DFT results

the decomposition of surface-bound H<sub>2</sub> to 2 surface-bound hydrogen atoms on the Co(0001) facet was studied in rev-vdW-DF2 (remark: a stray imaginary mode, so a lower structure may lie near; it probably has a faster way to split; DFT didn't follow the whole path), where its breaking H–H bond length in the transition state equals 0.76 Å, its magnitude of the imaginary vibrational wavenumber at the saddle point, slab kept rigid equals 211 1/cm, its Bader charge on the adsorbate in the transition state (net) equals -0.01 e and its ZPE correction to the forward barrier equals -0.06 eV.
Within ωB97M-V//PBE0-D3(BJ), the gas-phase reaction RhCp(CO)(SMe2) → RhCp(SMe2) + CO (remark: not checked against measurements; unsure, as CCSD(T) disagrees; a ground state's spin is unsure) is found to have a bond dissociation enthalpy at 298 K of 211.8 kJ/mol, a Δ<sub>r</sub>G (298 K, 1 bar) of 158 kJ/mol, a Δ<sub>r</sub>G (500 K, 1 bar) of 120 kJ/mol and a Δ<sub>r</sub>G (700 K, 1 bar) of 83 kJ/mol.
Within RPBE//rev-vdW-DF2, the step in which adsorbed CHCHCCH and adsorbed O react to give adsorbed CHCHCC and adsorbed OH on Ru(10-15) is found to have an energy barrier measured from the isolated adsorbed reactants of 1.22 eV.
the aqueous cleavage of the Hf-O bond of Hf(OH)3-OZr(OH)3 (a cluster model of doped or mixed HfO2) by HF with H3O⁺ (via initial addition of the incoming ligand to the metal, 1 M etchant as a preformed complex, 3 added explicit waters) was studied in ωB97M-V/SMD//B3LYP-D4 (remark: this method missed its lab check; includes the metal's uptake of water; the metal may hold too few waters; forms with a further bridge, which can be much lower, were left out), where its electronic energy ΔE of the prereaction complex referenced to the free reactants equals -203.8 kJ/mol, its electronic energy of the Hf–F bond-forming first transition state with respect to the separated reactants equals -203.9 kJ/mol, its electronic energy of INT1 (scissile bond intact, new group other than water bound to the metal) relative to the isolated reactants equals -269.7 kJ/mol, its E<sub>el</sub>(TS2, 2 H transfers) − E<sub>el</sub>(separated reactants) equals -198.2 kJ/mol, its ΔE<sub>el</sub> of INT2 vs. separated reactants (scissile bond intact, new non-aqua ligand on the metal) equals -276.9 kJ/mol and its ΔE<sub>el</sub> of the Hf–O bond-breaking transition state TS3 vs. separated reactants equals -215.1 kJ/mol.
A Zn atom (bonded to 4 O; 2.42 Å from the defect) at an O vacancy holding two H (charge +2; as one H on metal and a hydroxyl; the missing O was bonded to 1 Ga and 3 Zn; nearest metals Zn at 1.8 Å, Zn at 1.9 Å, Zn at 2.7 Å, Ga at 3.1 Å and In at 3.4 Å) in InGaZnO<sub>4</sub> in the amorphous phase was studied in r²SCAN (remark: not checked against measurements; a learned potential made the glass; without the cell's charged background, about 0.2 eV higher per unit of positive charge; with the core hole its sign may differ), where its Zn 1s BE shift (initial state only) vs. mean Zn BE of the defect-free film equals 0.19 eV and its initial-state chemical shift of the Zn 1s XPS binding energy from the same atom's defect-free value equals 0.23 eV.
surface-bound CH<sub>3</sub>C on the mixed Co/Si-terminated (100) plane of CoSi (slab cell with a surface area of 1.17 nm²) was studied in r²SCAN+rVV10//rev-vdW-DF2 (remark: not checked against measurements; the surface itself rearranges; lies above a mixture of thinner and denser layers in rev-vdW-DF2; the slab's lower magnetic state isn't used), where its mean reaction energy per adsorbate for forming the adlayer from CH<sub>4</sub>(g) and H<sub>2</sub>(g), at 9.4 nm⁻² equals 2.71 eV.
Within LAK on r²SCAN geometries, an O atom (bonded to 3 Ga; 3.53 Å from the defect) at interstitial H (charge +1; as a hydroxyl; nearest metals Ga at 2.5 Å, Ga at 2.6 Å, Ga at 2.6 Å, Ga at 3.2 Å and Ga at 3.3 Å) in Ga<sub>2</sub>O<sub>3</sub> in the amorphous phase (remark: such values missed their lab check; a learned potential made the glass) is found to have a ¹⁷O quadrupole coupling constant (C_Q) of 5.76 MHz.
Within TASK on r²SCAN+rVV10 geometries, 2H-phase MoS<sub>2</sub> (P63/mmc) with 2.08% As-for-S substitution (dopant concentration 7.7×10²⁰ cm⁻³) (bulk layered material, ordered neutral dopants, lattice constants fixed at pristine r2SCAN+rVV10 values, SOC neglected) (remark: not checked against measurements) is found to have a Fermi energy measured down from the top of the valence band in the dopant-free host with as many holes and a uniform neutralizing background of 0.399 eV.
Within scalar-relativistic r²SCAN, a pair of neutral Co and Cu atoms in vacuum (lowest-energy electronic state found) is found to have an energy difference ΔE between the second-lowest and lowest electronic configurations found at a separation of 1.3 Å of 0.03 eV, an energy difference ΔE between the second-lowest and lowest electronic configurations found at a separation of 1.4 Å of 0.04 eV, an energy difference ΔE between the second-lowest and lowest electronic configurations found at a separation of 1.5 Å of 0.19 eV, an energy difference ΔE between the second-lowest and lowest electronic configurations found at a separation of 1.6 Å of 0.18 eV, an energy difference ΔE between the second-lowest and lowest electronic configurations found at a separation of 1.8 Å of 0.09 eV and an energy difference ΔE between the second-lowest and lowest electronic configurations found at a separation of 2 Å of 0.02 eV.
Within ωB97M-V//PBE0-D3(BJ), the gas-phase reaction Y(thd)3 → Y(thd)2 + thd (thd: 2,2,6,6-tetramethyl-3,5-heptanedionato) (remark: not checked against measurements; the functionals disagree widely; the program warned about an electronic state) is found to have a bond dissociation enthalpy at 298 K of 563.8 kJ/mol, a Δ<sub>r</sub>G (298 K, 1 bar) of 501 kJ/mol, a Δ<sub>r</sub>G (500 K, 1 bar) of 454 kJ/mol and a Δ<sub>r</sub>G (700 K, 1 bar) of 408 kJ/mol.
the gas-phase dissociative ionization e⁻ + YCl2(OiPr) → YCl2⁺ + OiPr + 2 e⁻ was studied in PBE0-D3(BJ)//ωB97X-D3(BJ) (remark: not checked against measurements), where its reaction threshold energy from thermochemistry at 0 K equals 11.51 eV.
Within r²SCAN+rVV10//rev-vdW-DF2, the reaction cyclo[C(CH3)CH2CH2CH2CH2]* → cyclo[C(CH3)CH2CH2CH2CH]* + H* on Rh(111) (remark: the same calculation in rev-vdW-DF2 missed its lab check; the slab's lower magnetic state isn't used) is found to have an E<sub>a</sub> from the adsorbed reactant of 0.23 eV.
V_Al on the Al-terminated (111) surface of CsCl-type OsAl (non-reconstructed surface, lowest-γ termination) was studied in GGA-PBEsol (remark: the same calculation in r2SCAN missed its lab check on pure metals' adatoms; its lowest form is Os vacancy plus Os on Al's site; this ideal face wouldn't be stable in equilibrium), where its saddle-point energy for migration relative to the initial site equals 1.88 eV, its diffusion activation energy including the defect formation energy, for the stoichiometric crystal at 300 °C equals 2.15 eV and its migration barrier counted from the lowest metastable state on its path equals 1.12 eV.
TiO<sub>2</sub> in the rutile structure with Ti partially replaced by Al and Ta (4 and 4, respectively, in 8 formula units) (lowest-energy arrangement identified, zero stress, space group P-421m) was studied in HSE06 on r²SCAN+rVV10 geometries (remark: not checked against measurements), where its computed E<sub>gap</sub> equals 4.3 eV.
Within r²SCAN-D4//ωB97X-D3(BJ), gas-phase negative ion formation via e⁻ + InH<sub>2</sub> → InH + H⁻ (remark: not checked against measurements) is found to have a reaction threshold energy from thermochemistry at 0 K of 0.88 eV.
Within ωB97M-V//ωB97X-D3(BJ), gaseous AlMe(OtBu) (name: (tert-butoxo)(methyl)aluminium) (remark: not checked against measurements) is found to have an ionization energy without geometry relaxation of 6.92 eV, an adiabatic ionisation energy of 6.06 eV, a vertical electron affinity (VEA) of 0.80 eV, an adiabatic electron affinity of 1.13 eV and a negative-ion vertical detachment energy of 1.35 eV.
the aqueous equilibrium HCl ⇌ Cl⁻ + H⁺ was studied in ωB97M-V/SMD//B3LYP-D4 with 12 explicit outer waters plus a DLPNO-CCSD(T) correction found without them (remark: the method's mean absolute error on like measurements is 1.0 log units; a species often fell apart among outer waters), where its acidity constant pK_a at 25 °C equals -5.8.
Within ωB97M-V//ωB97X-D3(BJ), the gas-phase dissociation GeH2(OMe2)⁺ → GeH(OMe2) + H⁺ (remark: not checked against measurements) is found to have a dissociation energy at 0 K of 9.10 eV.
The reaction N2H4 → NHNH2* + H* (dissociative adsorption) on Mo(110), with half a layer of O in threefold hollows (2×1) (1.12 nm² cell) was studied in r²SCAN+rVV10, where its q<sub>Bader</sub> of the reacting Mo atom at the TS equals 0.69 e, its q<sub>Bader</sub> of the reacting O atom at the TS equals -1.21 e, its q<sub>Bader</sub> of the reacting N atom at the TS equals -0.86 e and its q<sub>Bader</sub> of the reacting H atom at the TS equals 0.59 e.
Within DFT-LDA, the antipolar Pbca phase of ZrO<sub>2</sub> with 12.5% of the cations replaced by Gd, another 6.25% by Ge and 3.12% of the O atoms removed for charge compensation (0 GPa, Zr<sub>26</sub>Gd<sub>4</sub>Ge<sub>2</sub>O<sub>62</sub> quasirandom supercell, single configuration) (remark: not checked against measurements; the polar phase is strongly distorted) is found to have an energy relative to the polar orthorhombic Pca2_1 phase of 3.1 meV per formula unit.
Within rev-vdW-DF2, SiH<sub>2</sub>I/CoSi<sub>2</sub>(111) (Si-terminated, Si precoverage 16.1 nm⁻²) (slab cell with a surface area of 1.12 nm²) is found to have a nearest-neighbor distance from adsorbate Si to surface Si of 2.36 Å, a d(Si–H) in the adsorbate of 1.49 Å and a d(Si–I) in the adsorbate of 2.47 Å.
Within HISS, the point defect Ta<sub>i</sub> in monoclinic HfO<sub>2</sub> (P2<sub>1</sub>/c) (total magnetic moment 1 μB for q = 0 and 0 μB for q = -1) (remark: such values missed their lab check) is found to have a vertical photoluminescence energy for electron capture at charge 0 of 0.13 eV and a vertical excitation energy from the defect level to the CBM, initial charge state -1 of 1.43 eV.
Within r²SCAN+rVV10, the reaction HfCp2Me2 → Hf(C5H5)2Me* + Me* (HfCp2Me2 = bis(cyclopentadienyl)dimethylhafnium) on bare Pt(111) (1.07 nm² cell) (remark: its electronic state is in doubt) is found to have a Bader partial charge on the reacting Pt atom in the transition-state structure of -0.22 e, a Bader partial charge on the reacting Hf atom in the transition-state structure of 2.12 e and a Bader partial charge on the reacting C atom in the transition-state structure of -0.22 e.
Within r²SCAN+rVV10, the reaction AsH3(g) → AsH2* + H* (dissociative adsorption) at the two atoms of one dimer (bare Si and bare Si) on clean Si(001)-2×1 having a lone gallium atom in the subsurface position just under the site (in-plane supercell area 2.36 nm²) is found to have a d(As–Si) at the TS (bond formed) of 2.40 Å, a d(H–Si) at the TS (bond formed) of 2.15 Å, a R(As-H) in the transition-state geometry, bond broken of 1.63 Å and a lower bound on the imaginary mode frequency at the first-order saddle point of 848 1/cm.